Computed values

TiV2C2 [Immm, No. 71], S_i center | r²SCAN | binding energy of an extra sulfur atom to the host lattice 0.80 eV | relaxation volume of one S interstitial 9.7 Å^3 | change in total magnetic moment of the cell on adding one S atom 0.00 μB
Hf2TaC2 [C2/c, No. 15], S_i center | r²SCAN | binding energy of an extra sulfur atom to the host lattice 2.00 eV | relaxation volume of one S interstitial 10.2 Å^3 | change in total magnetic moment of the cell on adding one S atom 0.00 μB
SrBiO3 [P2_1/c, No. 14], S_i center | r²SCAN | binding energy of an extra sulfur atom to the host lattice -0.16 eV | relaxation volume of one S interstitial 60.7 Å^3 | change in total magnetic moment of the cell on adding one S atom 0.00 μB
H-type La2Si2O7 [P-1], interstitial S | r²SCAN | binding energy of an extra sulfur atom to the host lattice -2.11 eV | relaxation volume of one S interstitial 24.7 Å^3 | change in total magnetic moment of the cell on adding one S atom 0.00 μB
Ni3B (trinickel boride) [Pnma, No. 62], S_i center | r²SCAN (remark: with one B atom pushed out of its site, with the framework broken) | binding energy of an extra sulfur atom to the host lattice -0.83 eV
Ni5Ge3 [C2/c, No. 15], S_i center | r²SCAN (remark: with the framework broken) | binding energy of an extra sulfur atom to the host lattice -1.88 eV
Nb10Ge7 [P-31m], interstitial S | r²SCAN (remark: with the framework broken) | binding energy of an extra sulfur atom to the host lattice 1.09 eV
ordered TiGe1.5Si0.5 [Pmma, No. 51], S_i center | r²SCAN (remark: with the framework broken) | binding energy of an extra sulfur atom to the host lattice -3.19 eV
Pd5Si [C2/m, No. 12], S_i center | r²SCAN | binding energy of an extra sulfur atom to the host lattice -0.77 eV | relaxation volume of one S interstitial 20.3 Å^3 | change in total magnetic moment of the cell on adding one S atom 0.00 μB
MoPt3Si4 [Pnma, No. 62], S_i center | r²SCAN | binding energy of an extra sulfur atom to the host lattice -4.19 eV | relaxation volume of one S interstitial 26.8 Å^3 | change in total magnetic moment of the cell on adding one S atom 0.00 μB
Ni5B2 [C2/c, No. 15], S_i center | r²SCAN (remark: with the framework broken) | binding energy of an extra sulfur atom to the host lattice -0.81 eV
In2AsP [P-4m2], interstitial S | r²SCAN | binding energy of an extra sulfur atom to the host lattice -1.02 eV | relaxation volume of one S interstitial 23.3 Å^3 | change in total magnetic moment of the cell on adding one S atom 0.00 μB